Relaxed structures from a DFT study of C on Si's site near the interface of SiO2 on the polar faces of 4H-SiC

They can include metastable forms and reference structures, such as a clean host or a free molecule. Learned potentials proposed many of the starting structures, and made any amorphous part.

A periodic cell (C92H8O63Si119, charge -2), relaxed in r2SCAN:
282
Lattice="11.0972 0 0 -0.4268 11.089 0 -0.8096 0.6209 25.9901" pbc="T T T"
C 4.061 4.629 0.506
C 3.18 7.632 0.638
C 7.994 1.046 0.702
C 4.934 1.635 0.662
C 7.044 3.891 0.748
C 0.995 5.306 0.735
C 6.164 6.862 0.678
C 8.306 9.029 0.682
C 2.336 10.57 0.673
C 10.884 0.105 0.785
C 1.908 2.392 0.762
C 10.044 3.051 0.763
C 9.195 6.056 0.793
C 0.195 8.282 0.8
C 5.333 9.818 0.772
Si 2.775 5.858 1.184
Si 6.61 2.174 1.323
Si 3.64 2.901 1.257
Si 5.743 5.126 1.284
Si 7.867 7.32 1.33
Si 4.895 8.088 1.337
Si 1.902 8.825 1.332
Si 7.063 10.323 1.262
Si 1.484 0.673 1.377
Si 0.626 3.576 1.389
Si 8.753 4.308 1.366
Si -0.217 6.582 1.433
Si 10.001 9.496 1.387
Si 4.053 11.038 1.351
Si 9.664 1.365 1.488
C 2.765 5.839 3.127
C 6.607 2.144 3.211
C 3.629 2.895 3.174
C 8.748 4.345 3.242
C 5.739 5.107 3.182
C 7.887 7.311 3.216
C 4.89 8.071 3.212
C 1.916 8.808 3.218
C 7.051 10.302 3.179
C 4.041 11.028 3.227
C 1.494 0.656 3.253
C 9.615 1.386 3.32
C 0.631 3.607 3.259
C -0.215 6.569 3.28
C 10.011 9.518 3.263
Si 6.186 0.418 3.844
Si 5.325 3.377 3.828
Si 2.347 4.121 3.828
Si 7.447 5.584 3.841
Si 4.461 6.336 3.813
Si 1.505 7.064 3.845
Si 6.603 8.564 3.826
Si 3.197 1.169 3.86
Si 0.224 1.887 3.902
Si 8.307 2.619 3.881
Si 10.456 4.835 3.883
Si 9.589 7.796 3.881
Si 3.618 9.3 3.861
Si 0.632 10.02 3.878
Si 8.733 10.749 3.891
C 6.172 0.395 5.742
C 5.318 3.358 5.736
C 2.347 4.103 5.737
C 7.446 5.575 5.735
C 4.457 6.32 5.723
C 1.495 7.055 5.74
C 6.595 8.541 5.73
C 3.19 1.148 5.761
C 0.206 1.874 5.785
C 8.301 2.611 5.762
C 10.444 4.829 5.764
C 9.585 7.786 5.765
C 3.61 9.279 5.754
C 0.625 10.008 5.772
C 8.727 10.735 5.774
Si 1.487 0.65 6.402
Si 9.582 1.378 6.382
Si 6.592 2.119 6.374
Si 3.618 2.872 6.384
Si 0.644 3.61 6.379
Si 8.729 4.342 6.366
Si 5.736 5.091 6.356
Si 2.764 5.826 6.378
Si -0.212 6.56 6.369
Si 7.867 7.307 6.36
Si 4.89 8.046 6.367
Si 1.912 8.779 6.387
Si 10.013 9.513 6.394
Si 7.017 10.26 6.389
Si 4.042 11.003 6.386
C 8.735 4.353 8.25
C 5.734 5.108 8.244
C -0.208 6.578 8.25
C 7.869 7.326 8.242
C 1.485 0.665 8.295
C 9.582 1.389 8.26
C 6.587 2.121 8.262
C 3.62 2.883 8.289
C 0.648 3.622 8.261
C 2.765 5.838 8.281
C 4.892 8.06 8.268
C 1.914 8.791 8.282
C 10.016 9.532 8.282
C 7.019 10.274 8.286
C 4.041 11.017 8.288
Si 6.999 3.855 8.841
Si 9.168 6.109 8.834
Si 7.88 0.914 8.916
Si 4.889 1.648 8.941
Si 1.916 2.398 8.924
Si 10.042 3.107 8.856
Si 4.041 4.608 8.919
Si 1.058 5.344 8.91
Si 6.17 6.829 8.891
Si 3.195 7.563 8.918
Si 0.204 8.301 8.903
Si 8.302 9.044 8.905
Si 5.315 9.782 8.921
Si 2.338 10.521 8.918
Si -0.658 11.263 8.909
C 10.054 3.108 10.721
C 6.995 3.86 10.698
C 9.167 6.126 10.689
C 7.886 0.933 10.834
C 1.917 2.419 10.835
C 4.045 4.62 10.829
C 1.058 5.352 10.826
C 6.174 6.838 10.795
C 3.199 7.577 10.83
C 0.202 8.306 10.796
C 8.302 9.057 10.802
C 5.316 9.792 10.832
C 2.334 10.533 10.812
C -0.66 11.28 10.802
C 4.888 1.655 10.871
Si 8.738 4.364 11.126
Si 1.477 0.684 11.416
Si 5.777 5.096 11.403
Si -0.256 6.571 11.407
Si 7.891 7.309 11.4
Si 1.902 8.808 11.425
Si 10.019 9.549 11.402
Si 7.027 10.288 11.446
Si 9.6 1.436 11.458
Si 6.608 2.177 11.459
Si 3.612 2.908 11.501
Si 0.606 3.626 11.464
Si 2.77 5.85 11.458
Si 4.907 8.066 11.47
Si 4.027 11.006 11.482
C 8.738 4.34 12.855
C 1.48 0.676 13.279
C 5.815 5.081 13.288
C -0.285 6.538 13.311
C 7.901 7.275 13.302
C 1.878 8.796 13.308
C 10.017 9.564 13.279
C 7.021 10.283 13.344
C 9.587 1.457 13.438
C 6.619 2.18 13.398
C 0.566 3.627 13.421
C 2.781 5.859 13.371
C 4.918 8.056 13.423
C 4.022 10.981 13.413
C 3.581 2.921 13.473
Si 7.634 5.445 13.829
Si 8.356 2.873 13.917
Si 10.201 4.799 13.877
Si 4.551 6.299 13.929
Si 1.417 7.071 13.906
Si 9.597 7.82 13.853
Si 0.618 10.046 13.896
Si 8.73 10.787 13.936
Si 6.17 0.433 13.974
Si 3.164 1.149 13.967
Si 0.226 1.877 13.991
Si 5.346 3.413 13.963
Si 2.247 4.194 14.047
Si 6.661 8.529 13.973
Si 3.556 9.219 14.04
C 8.722 4.405 15.179
H 1.26 7.14 15.355
O 9.536 7.957 15.494
O 6.042 0.444 15.598
O 2.959 1.031 15.607
O 5.49 3.619 15.61
O 4.765 6.164 15.571
O 6.983 8.577 15.616
O 0.671 10.214 15.551
O 8.735 10.533 15.576
O 0.422 1.662 15.667
O 2.011 4.473 15.677
O 3.319 8.953 15.67
Si 8.485 9.021 16.132
Si 1.529 0.554 16.224
H 8.705 4.449 16.265
Si 5.174 4.913 16.525
H 10.37 1.745 17.077
Si 2.396 5.137 17.106
O 2.432 6.755 17.123
Si 3.058 8.257 17.122
Si 6.195 0.772 17.152
O 7.417 1.812 17.335
O 3.877 4.58 17.442
O 6.266 5.283 17.66
O 8.745 8.986 17.707
O 1.651 0.431 17.833
O 4.858 1.481 17.759
O 4.516 8.2 17.812
O 9.992 1.556 17.95
O 6.051 10.436 17.892
O 2.061 9.109 18.083
O 1.485 4.59 18.331
Si 8.587 2.184 18.385
O 8.713 3.806 18.52
Si 5.557 9.09 18.65
O 8.935 6.514 18.71
Si 8.374 8.021 18.94
Si 1.462 10.344 18.948
O 6.762 8.088 19.047
Si 4.534 2.234 19.16
O 2.972 2.622 19.313
Si 5.864 5.054 19.251
O 5.47 3.5 19.439
Si 8.683 5.106 19.486
Si 1.861 3.732 19.668
H 4.817 5.955 19.722
O 0.037 10.07 19.657
O 8.143 1.503 19.787
O 4.843 9.566 20.007
O 7.207 5.255 20.137
O 0.504 3.03 20.213
O 2.494 10.674 20.179
O 4.948 1.176 20.301
O 9.02 8.634 20.275
O 9.779 4.903 20.649
Si 4.045 10.778 20.694
Si 10.057 9.743 20.822
O 2.409 4.702 20.877
Si 8.628 1.221 21.298
Si -0.537 3.644 21.311
O 9.203 11.028 21.318
O 9.5 2.519 21.749
O 1.044 6.768 21.742
O -0.264 9.08 22.073
O 7.289 1.03 22.209
Si 1.631 5.314 22.174
O 4.514 10.69 22.242
O 0.395 4.277 22.493
Si 0.203 7.709 22.767
Si 5.597 11.566 23.102
O 10.001 6.832 23.218
O 2.497 5.588 23.505
O 5.115 1.541 23.891
O 1.177 8.054 24.011
O 8.952 4.423 24.062
O 3.827 3.616 24.208
O 9.915 1.986 24.336
O 4.983 6.014 24.288
O 3.93 8.325 24.278
O 6.665 8.273 24.268
O 8.822 10.37 24.343
O 6.251 10.695 24.274
Si 9.638 5.872 24.47
O 2.459 1.398 24.586
Si 3.607 5.152 24.618
O 2.342 10.295 24.555
O 0.227 11.12 24.554
Si 3.929 2.127 24.815
Si 5.286 7.546 24.808
Si 2.432 8.679 24.822
Si 7.381 9.686 24.823
Si 9.797 11.585 24.947
Si 8.9 3.085 25.028
C 1.526 11.276 25.1
O 7.52 2.137 25.277
O -0.044 5.707 25.281
O 8.55 6.727 25.326
H 6.278 4.5 25.643
H 1.029 3.012 25.658
H -0.639 8.861 25.696
H 4.488 10.45 25.671

A periodic cell (C92H8O63Si119, charge -1, net moment 1 μB), relaxed in r2SCAN:
282
Lattice="11.0972 0 0 -0.4268 11.089 0 -0.8096 0.6209 25.9901" pbc="T T T"
C 4.077 4.646 0.497
C 4.924 1.648 0.615
C 7.976 1.06 0.71
C 0.991 5.316 0.738
C 6.161 6.898 0.696
C 3.175 7.647 0.65
C 8.294 9.054 0.703
C 2.276 10.54 0.74
C 10.86 0.125 0.804
C 1.89 2.388 0.764
C 10.031 3.063 0.777
C 7.046 3.912 0.762
C 9.191 6.07 0.804
C 0.177 8.29 0.826
C 5.31 9.837 0.778
Si 3.635 2.889 1.205
Si 2.775 5.863 1.162
Si 6.58 2.184 1.293
Si 5.747 5.148 1.273
Si 7.864 7.339 1.332
Si 4.883 8.112 1.341
Si 7.038 10.344 1.256
Si 4.02 11.075 1.296
Si 1.473 0.685 1.386
Si 0.626 3.582 1.37
Si 8.744 4.321 1.375
Si -0.222 6.586 1.439
Si 1.884 8.812 1.373
Si 9.99 9.511 1.396
Si 9.636 1.382 1.491
C 2.759 5.848 3.128
C 6.6 2.155 3.21
C 3.626 2.905 3.16
C 5.737 5.122 3.186
C 7.884 7.327 3.226
C 4.884 8.082 3.224
C 7.04 10.32 3.186
C 4.024 11.035 3.211
C 1.479 0.666 3.268
C 9.605 1.397 3.329
C 0.627 3.613 3.26
C 8.742 4.359 3.256
C -0.219 6.571 3.295
C 1.903 8.796 3.263
C 10.005 9.526 3.275
Si 6.163 0.434 3.831
Si 3.194 1.184 3.84
Si 5.315 3.39 3.82
Si 2.351 4.127 3.812
Si 7.444 5.6 3.84
Si 4.455 6.347 3.816
Si 6.598 8.58 3.827
Si 0.218 1.898 3.912
Si 8.296 2.636 3.875
Si 10.45 4.842 3.886
Si 1.502 7.066 3.858
Si 9.586 7.806 3.887
Si 3.608 9.316 3.858
Si 0.625 10.029 3.886
Si 8.729 10.76 3.893
C 6.169 0.421 5.741
C 5.319 3.385 5.736
C 2.347 4.127 5.735
C 7.447 5.6 5.742
C 4.458 6.346 5.729
C 6.595 8.569 5.735
C 3.189 1.175 5.757
C 0.205 1.899 5.794
C 8.298 2.635 5.766
C 10.445 4.849 5.771
C 1.495 7.069 5.758
C 9.588 7.809 5.774
C 3.611 9.307 5.762
C 0.624 10.032 5.784
C 8.726 10.759 5.78
Si 1.487 0.672 6.399
Si 9.582 1.4 6.38
Si 6.587 2.14 6.366
Si 3.618 2.894 6.377
Si 0.644 3.63 6.377
Si 8.729 4.362 6.367
Si 5.734 5.113 6.353
Si 2.767 5.843 6.381
Si -0.214 6.577 6.372
Si 7.868 7.33 6.359
Si 4.888 8.07 6.365
Si 1.911 8.799 6.388
Si 10.013 9.535 6.397
Si 7.015 10.283 6.386
Si 4.04 11.03 6.383
C 5.729 5.114 8.245
C 7.864 7.335 8.242
C 1.482 0.674 8.295
C 9.579 1.395 8.259
C 6.583 2.129 8.259
C 3.617 2.889 8.286
C 0.646 3.631 8.262
C 8.732 4.36 8.251
C 2.763 5.844 8.285
C -0.212 6.584 8.254
C 4.889 8.067 8.268
C 1.909 8.799 8.285
C 10.012 9.538 8.287
C 7.015 10.283 8.286
C 4.037 11.024 8.288
Si 6.994 3.86 8.838
Si 9.163 6.116 8.831
Si 7.875 0.921 8.914
Si 4.885 1.654 8.937
Si 1.913 2.404 8.924
Si 10.041 3.11 8.852
Si 4.037 4.61 8.918
Si 1.055 5.349 8.912
Si 6.165 6.833 8.889
Si 3.191 7.568 8.918
Si 0.199 8.303 8.904
Si 8.297 9.049 8.904
Si 5.31 9.787 8.921
Si 2.334 10.526 8.916
Si -0.662 11.27 8.909
C 10.051 3.097 10.718
C 6.984 3.85 10.694
C 9.161 6.121 10.683
C 7.878 0.924 10.831
C 1.908 2.411 10.835
C 4.038 4.611 10.831
C 1.052 5.345 10.827
C 6.166 6.831 10.792
C 3.193 7.569 10.829
C 0.193 8.297 10.799
C 8.295 9.047 10.804
C 5.31 9.785 10.831
C 2.327 10.526 10.809
C -0.668 11.276 10.805
C 4.88 1.652 10.873
Si 8.731 4.356 11.111
Si 1.472 0.677 11.415
Si 5.771 5.094 11.397
Si -0.258 6.563 11.405
Si 7.881 7.301 11.396
Si 1.896 8.801 11.426
Si 10.013 9.545 11.404
Si 7.02 10.281 11.447
Si 9.587 1.427 11.458
Si 6.605 2.165 11.457
Si 3.601 2.902 11.505
Si 0.604 3.623 11.462
Si 2.764 5.845 11.462
Si 4.901 8.061 11.47
Si 4.021 10.999 11.484
C 8.736 4.339 12.837
C 1.475 0.677 13.275
C 5.814 5.08 13.282
C -0.287 6.534 13.31
C 7.899 7.271 13.296
C 1.875 8.797 13.303
C 10.014 9.559 13.277
C 7.019 10.28 13.339
C 9.583 1.452 13.443
C 6.618 2.176 13.394
C 0.563 3.626 13.418
C 2.781 5.859 13.371
C 4.917 8.054 13.418
C 4.017 10.979 13.409
C 3.581 2.92 13.472
Si 7.634 5.438 13.812
Si 8.354 2.879 13.895
Si 10.193 4.793 13.864
Si 4.551 6.297 13.937
Si 1.419 7.073 13.908
Si 9.594 7.816 13.861
Si 0.616 10.046 13.897
Si 8.727 10.777 13.944
Si 6.165 0.427 13.976
Si 3.162 1.146 13.972
Si 0.225 1.874 14.003
Si 5.345 3.411 13.974
Si 6.659 8.527 13.975
Si 3.553 9.214 14.044
Si 2.243 4.195 14.054
C 8.717 4.407 15.163
H 1.257 7.148 15.355
O 9.535 7.948 15.494
O 0.668 10.213 15.544
O 6.047 0.429 15.592
O 2.957 1.025 15.604
O 5.505 3.619 15.607
O 4.785 6.157 15.568
O 6.984 8.562 15.61
O 8.73 10.518 15.578
O 0.432 1.661 15.665
O 1.982 4.477 15.671
O 3.317 8.935 15.662
Si 8.481 9.007 16.148
Si 1.532 0.545 16.236
H 8.697 4.447 16.249
Si 5.174 4.906 16.536
H 10.387 1.76 17.086
Si 2.383 5.119 17.115
O 2.429 6.737 17.109
Si 3.068 8.234 17.123
Si 6.209 0.736 17.157
O 7.434 1.774 17.321
O 3.866 4.557 17.418
O 6.26 5.269 17.669
O 8.746 8.95 17.714
O 4.87 1.434 17.76
O 4.537 8.16 17.781
O 1.228 11.499 17.834
O 10.002 1.524 17.941
O 6.074 10.389 17.865
O 2.081 9.097 18.073
O 1.483 4.561 18.336
Si 8.595 2.142 18.389
O 8.705 3.766 18.514
Si 5.564 9.053 18.64
O 8.931 6.47 18.704
Si 8.379 7.978 18.952
Si 1.468 10.318 18.953
O 6.767 8.056 19.053
Si 4.532 2.191 19.162
O 2.968 2.577 19.271
Si 5.863 5.018 19.266
O 5.467 3.463 19.416
Si 8.685 5.063 19.49
O 0.036 10.022 19.63
Si 1.858 3.676 19.666
H 4.812 5.915 19.735
O 8.157 1.434 19.774
O 4.819 9.538 19.968
O 7.21 5.213 20.142
O 0.494 2.979 20.194
O 2.487 10.645 20.186
O 4.943 1.141 20.307
O 9.04 8.579 20.282
O 9.781 4.853 20.645
Si 4.042 10.741 20.698
Si 10.084 9.69 20.819
O 2.419 4.616 20.881
Si 8.64 1.155 21.291
Si -0.537 3.587 21.308
O 9.231 10.972 21.318
O 9.493 2.466 21.739
O 1.117 6.677 21.807
O -0.198 9.017 22.043
O 7.308 0.943 22.194
Si 1.663 5.192 22.208
O 4.541 10.611 22.227
O 0.379 4.216 22.495
Si 0.259 7.657 22.769
Si 5.583 11.543 23.087
O 10.024 6.827 23.224
O 2.562 5.373 23.527
O 5.11 1.528 23.815
O 1.228 8.032 24.016
O 8.923 4.441 24.08
O 4.994 6.192 24.242
O 9.892 2.011 24.342
O 2.454 2.115 24.284
O 4.526 3.81 24.345
O 6.706 8.317 24.289
O 3.968 8.477 24.312
O 6.223 10.724 24.317
O 8.795 10.406 24.352
Si 9.633 5.88 24.473
Si 3.943 2.31 24.648
Si 3.758 5.171 24.605
O 2.296 10.352 24.58
O 0.167 11.138 24.575
Si 5.301 7.66 24.817
Si 2.447 8.723 24.824
Si 7.371 9.734 24.838
Si 8.879 3.102 25.032
Si 9.749 11.62 24.959
O 7.515 2.132 25.298
O -0.051 5.711 25.291
O 8.555 6.737 25.341
C 1.259 10.842 25.304
H 1.094 2.936 25.651
H 6.266 4.514 25.657
H -0.643 8.865 25.721
H 4.48 10.473 25.677

A periodic cell (C92H8O63Si119), relaxed in r2SCAN:
282
Lattice="11.0972 0 0 -0.4268 11.089 0 -0.8096 0.6209 25.9901" pbc="T T T"
C 4.058 4.621 0.516
C 3.176 7.619 0.639
C 7.991 1.033 0.701
C 4.929 1.626 0.671
C 0.988 5.298 0.732
C 6.159 6.855 0.682
C 8.302 9.019 0.685
C 2.334 10.556 0.681
C 10.882 0.098 0.789
C 1.9 2.381 0.766
C 10.042 3.038 0.772
C 7.042 3.88 0.75
C 9.193 6.047 0.796
C 0.191 8.274 0.801
C 5.329 9.809 0.775
Si 2.764 5.848 1.179
Si 6.613 2.162 1.317
Si 3.631 2.892 1.254
Si 5.745 5.12 1.275
Si 7.864 7.31 1.326
Si 4.89 8.08 1.329
Si 1.899 8.813 1.332
Si 7.059 10.313 1.251
Si 1.485 0.659 1.373
Si 0.623 3.574 1.383
Si 8.751 4.299 1.369
Si -0.219 6.573 1.429
Si 9.999 9.487 1.382
Si 4.049 11.027 1.353
Si 9.654 1.355 1.485
C 2.762 5.839 3.129
C 6.61 2.141 3.213
C 3.63 2.893 3.173
C 8.747 4.344 3.247
C 5.74 5.103 3.181
C 7.886 7.311 3.216
C 4.89 8.066 3.212
C 1.915 8.808 3.221
C 7.05 10.304 3.177
C 4.04 11.023 3.231
C 1.492 0.657 3.253
C 9.616 1.38 3.321
C 0.632 3.604 3.261
C -0.214 6.563 3.282
C 10.011 9.511 3.26
Si 6.183 0.42 3.844
Si 5.325 3.379 3.832
Si 2.352 4.121 3.825
Si 7.45 5.586 3.839
Si 4.462 6.333 3.818
Si 1.505 7.069 3.844
Si 6.605 8.564 3.825
Si 3.199 1.171 3.857
Si 0.225 1.887 3.911
Si 8.31 2.623 3.879
Si 10.454 4.835 3.885
Si 9.59 7.795 3.882
Si 3.617 9.298 3.861
Si 0.63 10.021 3.877
Si 8.738 10.744 3.892
C 6.179 0.412 5.742
C 5.325 3.375 5.736
C 2.352 4.122 5.735
C 7.452 5.591 5.735
C 4.464 6.338 5.723
C 1.501 7.071 5.742
C 6.6 8.561 5.728
C 3.195 1.167 5.759
C 0.212 1.891 5.788
C 8.306 2.626 5.762
C 10.451 4.844 5.765
C 9.592 7.802 5.766
C 3.616 9.298 5.756
C 0.631 10.025 5.772
C 8.733 10.751 5.773
Si 1.491 0.664 6.402
Si 9.588 1.391 6.382
Si 6.595 2.132 6.372
Si 3.624 2.889 6.384
Si 0.648 3.624 6.379
Si 8.736 4.356 6.368
Si 5.74 5.106 6.356
Si 2.771 5.842 6.379
Si -0.209 6.574 6.368
Si 7.873 7.322 6.359
Si 4.894 8.062 6.367
Si 1.916 8.794 6.388
Si 10.018 9.527 6.396
Si 7.024 10.274 6.389
Si 4.047 11.021 6.387
C 8.737 4.357 8.247
C 5.734 5.111 8.242
C -0.206 6.581 8.246
C 7.868 7.331 8.236
C 1.486 0.67 8.292
C 9.584 1.391 8.256
C 6.588 2.126 8.257
C 3.621 2.885 8.284
C 0.65 3.627 8.258
C 2.766 5.842 8.279
C 4.894 8.063 8.264
C 1.914 8.797 8.279
C 10.018 9.535 8.281
C 7.021 10.279 8.284
C 4.042 11.02 8.285
Si 6.999 3.858 8.839
Si 9.168 6.114 8.829
Si 7.881 0.918 8.915
Si 4.89 1.652 8.94
Si 1.917 2.402 8.925
Si 10.045 3.107 8.852
Si 4.04 4.609 8.918
Si 1.059 5.347 8.912
Si 6.17 6.831 8.89
Si 3.195 7.567 8.918
Si 0.204 8.301 8.903
Si 8.302 9.046 8.904
Si 5.315 9.784 8.923
Si 2.338 10.523 8.918
Si -0.658 11.266 8.909
C 10.054 3.098 10.714
C 6.988 3.851 10.691
C 9.165 6.122 10.679
C 7.882 0.925 10.828
C 1.911 2.412 10.833
C 4.042 4.612 10.827
C 1.055 5.346 10.823
C 6.169 6.833 10.79
C 3.196 7.571 10.826
C 0.197 8.298 10.795
C 8.299 9.048 10.801
C 5.313 9.786 10.829
C 2.331 10.527 10.807
C -0.664 11.277 10.802
C 4.884 1.653 10.871
Si 8.735 4.358 11.11
Si 1.476 0.678 11.416
Si 5.774 5.095 11.397
Si -0.255 6.565 11.405
Si 7.885 7.303 11.397
Si 1.9 8.803 11.427
Si 10.017 9.546 11.404
Si 7.023 10.283 11.447
Si 9.59 1.429 11.457
Si 6.609 2.167 11.457
Si 3.604 2.904 11.505
Si 0.607 3.625 11.462
Si 2.767 5.847 11.461
Si 4.904 8.063 11.471
Si 4.025 11.001 11.486
C 8.739 4.344 12.835
C 1.477 0.682 13.274
C 5.816 5.086 13.28
C -0.285 6.539 13.309
C 7.901 7.277 13.296
C 1.878 8.802 13.303
C 10.017 9.564 13.275
C 7.02 10.286 13.338
C 9.585 1.458 13.436
C 6.62 2.182 13.392
C 0.566 3.63 13.417
C 2.783 5.863 13.367
C 4.918 8.06 13.417
C 4.02 10.985 13.41
C 3.584 2.926 13.47
Si 7.637 5.443 13.811
Si 8.356 2.884 13.892
Si 10.196 4.798 13.863
Si 4.553 6.304 13.934
Si 1.421 7.078 13.907
Si 9.596 7.821 13.862
Si 0.618 10.051 13.898
Si 8.73 10.785 13.938
Si 6.168 0.435 13.977
Si 3.164 1.152 13.972
Si 0.226 1.879 14.002
Si 5.348 3.418 13.973
Si 6.661 8.533 13.975
Si 3.554 9.222 14.046
Si 2.246 4.201 14.052
C 8.72 4.412 15.16
H 1.261 7.152 15.354
O 9.535 7.959 15.495
O 0.67 10.222 15.546
O 6.049 0.452 15.595
O 2.957 1.036 15.605
O 5.505 3.63 15.607
O 4.784 6.169 15.565
O 6.985 8.577 15.61
O 8.734 10.534 15.572
O 0.426 1.668 15.665
O 1.988 4.49 15.669
O 3.317 8.953 15.666
Si 8.484 9.024 16.142
Si 1.53 0.556 16.234
H 8.701 4.453 16.246
Si 5.176 4.919 16.533
H 10.383 1.757 17.109
Si 2.388 5.142 17.109
O 2.434 6.758 17.11
Si 3.058 8.261 17.128
Si 6.204 0.772 17.157
O 7.43 1.81 17.325
O 3.868 4.574 17.421
O 6.264 5.291 17.663
O 8.747 8.988 17.71
O 1.649 0.434 17.836
O 4.867 1.48 17.76
O 4.517 8.205 17.809
O 6.06 10.431 17.881
O 9.994 1.549 17.971
O 2.057 9.115 18.078
O 1.483 4.592 18.333
Si 8.587 2.188 18.391
O 8.715 3.811 18.509
O 8.941 6.515 18.705
Si 5.562 9.09 18.651
Si 8.376 8.019 18.945
O 6.764 8.085 19.044
Si 1.46 10.344 18.955
Si 4.538 2.236 19.162
O 2.976 2.626 19.307
Si 5.869 5.058 19.259
O 5.474 3.504 19.431
Si 8.689 5.108 19.483
Si 1.863 3.73 19.669
H 4.818 5.957 19.727
O 0.037 10.069 19.662
O 8.131 1.514 19.793
O 4.851 9.574 20.006
O 7.215 5.256 20.138
O 0.509 3.025 20.217
O 2.496 10.674 20.181
O 4.948 1.181 20.307
O 9.02 8.631 20.28
O 9.784 4.9 20.645
Si 4.047 10.781 20.692
Si 10.053 9.746 20.822
O 2.409 4.701 20.879
Si 8.627 1.225 21.298
Si -0.536 3.641 21.309
O 9.197 11.029 21.321
O 1.043 6.771 21.747
O 9.501 2.519 21.759
O -0.273 9.085 22.083
O 7.295 1.031 22.224
Si 1.626 5.312 22.171
O 4.511 10.691 22.245
O 0.39 4.279 22.498
Si 0.194 7.709 22.761
Si 5.6 11.559 23.098
O 9.994 6.829 23.222
O 2.492 5.586 23.51
O 5.123 1.53 23.911
O 1.161 8.047 24.022
O 8.935 4.416 24.078
O 3.815 3.605 24.227
O 9.923 1.98 24.345
O 4.983 5.999 24.303
O 3.927 8.311 24.283
O 6.667 8.258 24.28
O 6.248 10.686 24.28
O 8.825 10.358 24.357
Si 9.633 5.864 24.464
O 2.459 1.385 24.599
Si 3.6 5.145 24.611
O 2.346 10.283 24.568
O 0.229 11.105 24.565
Si 3.929 2.113 24.812
Si 5.284 7.535 24.802
Si 2.425 8.664 24.812
Si 7.379 9.677 24.816
Si 9.799 11.575 24.942
Si 8.901 3.073 25.026
C 1.526 11.262 25.103
O 7.526 2.114 25.289
O -0.051 5.688 25.285
O 8.55 6.714 25.335
H 6.272 4.49 25.645
H 1.022 3.001 25.661
H -0.639 8.853 25.697
H 4.482 10.442 25.673
